According to DD-RSH-CAM, Al₂Sr₂O₅ [Immm, no. 71] has a calculated band gap of 6.22 eV.